DFT results

Ba2LaCu2TaO8 (P4/mmm, No. 123) by DFT (PBE) -> D(E) averaged from about 0.4 eV below to about 0.4 eV above EF 0.152 states/eV per atom
AsSbCl3I3 (P3, No. 143), 2D form, thickness 1 layer by HSE06 hybrid DFT (remark: doubtful) -> conduction band minimum below the vacuum level 3.69 eV
Ge3S5Se, 2D form by revPBE (remark: doubtful) -> conduction band minimum below the vacuum level 5.47 eV
GeSiO4 (Pmn21, No. 31), (100) facet, slab thickness = 4.2 Å by DFT (PBEsol) -> conduction band minimum below the vacuum level 6.81 eV
Bi3Se4 (bismuth selenide) (R-3m, No. 166), 2D form, thickness 1 layer by PBE+D4 (remark: doubtful: it includes the strain energy of another functional's geometry) -> formation energy -0.27 eV/atom
NbSiAs (P4/nmm, No. 129), (100) facet, slab thickness = 3.5 Å by DFT (PBEsol) -> work function Φ 4.31 eV
WMoS4 (tungsten molybdenum sulfide) (Pmma, No. 51), 2D form, 2L by rev-vdW-DF2 -> energy of cleavage 0.38 J/m^2
ScInN2 (scandium indium nitride) (P-4m2, No. 115) by PBE0 (remark: doubtful: it includes the strain energy of another functional's geometry) -> formation energy referenced to the F-43m phases of ScN and InN -4.791 meV/atom